red copper oxide (Cu2O) in No. 11, electrons by HSE06 with spin–orbit coupling => Seebeck coefficient at 900 K (doping 1e+20 per cm³) -79 μV/K